DFT results

[r2SCAN] Ag4SiGeTe6 (Cm): heat of formation = -0.09 eV/atom
[vdW-DF-cx] anti-ThCr2Si2-type La2BiO2, point defect Ta_Bi, substituted fraction x = 1/5: N(E) within ~0.4 eV of EF = 0.380 states/eV per atom
[LDA] tetragonal Co5GeSi4(101) slab (P4/m), film 9.7 angstroms in thickness: E_vac − EF = 4.77 eV
[rev-vdW-DF2] orthorhombic Ir5Rh4(001) slab (Immm), film 22.8 angstroms in thickness (remark: doubtful: it includes the strain energy of another functional's geometry): γ_surf = 3.29 J m-2
[PBEsol] rhombohedral InRhF6 (R-3), point defect Mn_Rh, substituted fraction x = 1/4: largest on-site spin moment = 3.275 Bohr magnetons
[PBEsol] tetragonal YInBi2(110) slab (P4/mmm), film 8.8 angstroms in thickness: γ_surf = 0.55 J m-2
[r2SCAN] trigonal NaBa3Ta2O9 (P-3m1), point defect F_O (next to 2 Ta), substituted fraction x = 1/18 (remark: doubtful): N(E) within ~0.4 eV of EF = 0.442 states/eV per atom
[PBEsol+DMFT] tetragonal HfMn2Al4 (I4/mmm): largest persistent d-electron local moment in the paramagnet = 1.808 Bohr magnetons, maximum instantaneous local moment of a d shell = 2.563 Bohr magnetons
[HSE12s] Cu3GeO4, (010) thin film, thickness ≈ 11 Å, indices referred to the ordered cell, S substituted for the outermost O: magnetization M = 0.08 μB per atom
[r2SCAN] NaLiTaNbTe4 (C2/m): heat of formation = -0.71 eV/atom
[PBEsol] orthorhombic Ga5PSb4(100) slab (Imm2), film 6.3 angstroms in thickness: IP = 4.79 eV
[r2SCAN+D3(BJ)] hexagonal GaAl2C (P6_3/mmc), point defect Sn_Al, substituted fraction x = 1/36: N(E) within ~0.4 eV of EF = 0.192 states/eV per atom
[r2SCAN] tetragonal WCr2(001) slab (I4/mmm), film 8.8 angstroms in thickness (remark: doubtful): E_vac − EF = 4.06 eV
[r2SCAN] monoclinic NbTi2SnS8 (C2), isolated sheet, 1-layer: E_vac − EF = 5.70 eV
[r2SCAN] Pd3AuSn2Sb6 (R-3), neutral Sb-on-Sn antisite, 24-atom cell: N(E) within ~0.4 eV of EF = 0.389 states/eV per atom
[HSE06] monoclinic Fe5Ga(110) slab (C2/m), film 10.4 angstroms in thickness: E_vac − EF = 3.61 eV